Calculated properties

[r2SCAN+rVV10] Ga2TeSe2 (I41md), (001) surface plane, terminated by a half layer of Ga over Te and, on the other side, terminated by a half layer of Ga over 2 Se: surface energy γ̄ (mean of top and bottom surfaces) = 0.82 J/m², azimuthally averaged mean surface stress (tensile > 0) = 0.1 N/m
[DFT-r2SCAN] Al3TiN4 (Pm-3m), dilute Si impurity (remark: it replaces Ti; with a chemical potential of -2.86 eV for the replaced atom): dissolution energy from the elemental solute = -0.47 eV
[DFT-r2SCAN] Nd3S4 (I-43d), (100) surface plane, terminated by Nd over 2 S: work function φ = 2.38 eV
[r2SCAN+U] SrV4O9 (P4/n), (100) surface plane, terminated by O over VO: sphere-integrated magnetic moment of the topmost vanadium atoms = 0.67 Bohr magnetons
[r2SCAN+rVV10] Ca2Al2Se5 (P-3m1): exfoliation energy = 14.7 meV/Å^2, exfoliation energy = 23 meV per atom, monolayer E_vac − E_VBM = 5.34 eV, single-layer electron affinity = 3.87 eV, vertical distance between the top and bottom atoms of a layer = 13.39 Å
[r2SCAN+rVV10] C14H13AgBF4N5 (P-1), (001) surface, ending in H (out of CH) over H (out of AgH), Ag (out of AgH), C (out of CH) and C: isotropic surface stress f (tensile positive) = 0.2 N/m
[r2SCAN with HSE06 band edges] Na2BeSiO4 (P21/c), Pm-for-Na substitution, Wyckoff position 4e at (0.0, 0.21, 0.11) (remark: further charges may be stable): luminescence band width at 300 K for capture of a hole by the defect with charge +1 = 0.72 eV
[r2SCAN+rVV10 with HSE06 band edges] 3R-WSe2 (R3m), W vacancy, in the growth that favours it most (remark: further charges may be stable): E_form at the VBM (q = +2) = 3.77 eV, E_form at the VBM (q = +1) = 3.45 eV, E_form at the VBM (q = 0) = 3.48 eV, E_form at the VBM (q = -1) = 3.98 eV, E_form at the VBM (q = -2) = 4.87 eV, E_form at the VBM (q = -3) = 6.23 eV
[r2SCAN with HSE06 band edges] β-Si3N4 (P63/m), interstitial Au, in the growth that favours it most: formation energy for E_F in the middle of the band gap = 4.53 eV
[DFT-r2SCAN] Mo2CrB2 (P4/mbm), (100) surface plane, terminated by a half layer of Cr over B: isotropic surface stress f (tensile positive) = 3.1 N/m
[r2SCAN with HSE06 band edges] K2AgSb3O9 (Pn-3), W-for-Sb substitution (remark: further charges may be stable): luminescence band width at 300 K for capture of a hole by the defect with charge 0 = 0.61 eV
[DFT-HSE06] SrHfSi3O9 (P-6c2), Al-for-Si substitution (remark: further charges may be stable): acceptor ionization energy (−1/0) = 0.98 eV, charge-state transition level (−1/0) under the CBM = 5.56 eV